Compound & Space group & Theory & Total magnetic moment per atom [μB/atom] \\
\hline
CaNbO3(OH) & Pca2_1 & r2SCAN meta-GGA & 0.00 \\
KPS3 & R3c & r2SCAN+rVV10 & 0.00 \\
WTeO6 & R-3 & r2SCAN meta-GGA & 0.00 \\
TaIBr3 & Immm & r2SCAN+D4 & 0.00 \\